Calculated properties

crystal  symmetry  case  theory  remark  result
cubic boron arsenide  F-43m  substitutional beryllium on the boron site adjacent to an interstitial hydrogen atom, charge state 0  r²SCAN  such values missed their lab check; one k-point can split like atoms by about 0.3 eV  initial-state As 3d binding-energy shift from the perfect crystal (one atom 2.0 Å from the defect's centre, the lower in value of 2 sorts there) -0.22 eV; initial-state As 3d binding-energy shift from the perfect crystal (one atom 2.0 Å from the defect's centre, the higher in value of 2 sorts there) 0.53 eV; initial-state As 3d binding-energy shift from the perfect crystal (mean over 2 atoms 2.5 Å from the defect's centre) -0.55 eV; initial-state As 3d binding-energy shift from the perfect crystal (mean over 2 atoms 3.5 Å from the defect's centre) 0.08 eV; initial-state As 3d binding-energy shift from the perfect crystal (one atom 5.0 Å from the defect's centre) 0.16 eV
gallium arsenide  -  substitutional tungsten on the gallium site, charge state -1  r²SCAN  such values missed their lab check; one k-point can split like atoms by about 0.3 eV  initial-state As 3d binding-energy shift from the perfect crystal (mean over 4 atoms 2.4 Å from the defect's centre) -0.51 eV